{"compound": "Au3CuSn3", "space_group": "R-3, No. 148", "method": "rev-vdW-DF2", "electronic DOS in a window of about ±0.4 eV centered on the Fermi energy [states/eV per atom]": 0.349}
{"compound": "Zn3CuS4", "space_group": "P-43m, No. 215", "system": "+3% uniaxial strain along [111]", "method": "v2-sregTM", "electronic DOS in a window of about ±0.2 eV centered on the Fermi energy [states/eV per atom]": 0.632}
{"compound": "Ti5Ta", "space_group": "P-62m", "method": "SevenNet-0 (machine-learned potential)", "E_f [eV/atom]": 0.0}
{"compound": "C2H6Zn", "space_group": "P21/c, No. 14", "method": "HSE06+D3", "lattice constant a [Å]": 7.187, "cell length b [Å]": 7.339, "c [Å]": 7.897, "density [g/cc]": 1.770, "mean NN distance [Å]": 1.187, "lattice parameter β (conventional cell) [°]": 120.7}
{"compound": "UCuSn", "space_group": "P63/mmc", "system": "+3% biaxial strain in the (0001) plane, other dimensions held", "method": "HSE06", "magnetization M [μ_B/atom]": 0.9}
{"compound": "NaAuSe", "space_group": "Cmcm, No. 63", "method": "HSE06", "calculated minimum vertical band gap [eV]": 2.929}
{"compound": "ScMnPt2", "space_group": "P4/mmm, No. 123", "system": "-3.6% biaxial strain in the (001) plane", "method": "LDA", "calculated VBM–CBM gap [eV]": 0.0}
{"compound": "Co2Se3", "space_group": "P21/m, No. 11", "method": "HSE06", "calculated VBM–CBM gap [eV]": 0.0}
{"compound": "AlInSi2O6", "space_group": "P312", "method": "r2SCAN+D3(BJ)", "volume [A^3/atom]": 13}
{"compound": "Rb3CsAg2Bi2", "space_group": "Pm, No. 6", "method": "PBEsol", "average nearest-neighbor distance at the 14-coordinate Cs site [Å]": 4.035}
{"compound": "Mo2CoGe", "space_group": "F-43m, No. 216", "method": "PBEsol+DMFT", "largest long-lived d-shell local moment in the paramagnetic state [μ_B]": 0.519, "highest instantaneous on-site magnetic moment of the d electrons [μ_B]": 1.705, "quasiparticle mass renormalisation": 1.595}
{"compound": "CrMnRh4Al2", "space_group": "P4/mmm, No. 123", "method": "PBEsol", "incompressibility [GPa]": 216}
{"compound": "In5GaP5As", "space_group": "Pmm2", "method": "PBEsol", "E_f [eV/atom]": -0.2}
{"compound": "NiAs-type NbS", "space_group": "P63/mmc", "system": "started as NiAs type", "method": "MS-PBEl", "electronic DOS in a window of about ±0.2 eV centered on the Fermi energy [states/eV per atom]": 0.654, "mean Fermi velocity ⟨v_F⟩ [10⁵ m/s]": 5.521}
{"compound": "GdY3Lu4O12", "space_group": "Pm, No. 6", "method": "HSE06", "remark": "doubtful: it includes the strain energy of another functional's geometry", "E_f [eV/atom]": -3.6}
{"compound": "HgI", "space_group": "Pm-3m", "system": "at 0.5 GPa", "method": "rev-vdW-DF2", "electronic DOS in a window of about ±0.2 eV centered on the Fermi energy [states/eV per atom]": 0.336, "mean Fermi velocity ⟨v_F⟩ [10⁵ m/s]": 8.464, "H − H(I4/mmm) [meV atom⁻¹]": 213.7}